Simulation summary

A (010)-oriented surface of Na2HgF4 (space group C2/m) (8.5 Å thin film) was studied in r2SCAN meta-GGA, where its ionization energy equals 6.39 eV.

Within DFT-LDA, a (11-20)-oriented surface of Zn5S2SeTe2 (space group R3m) (6.0 Å thin film) is found to have an ionization energy of 5.76 eV.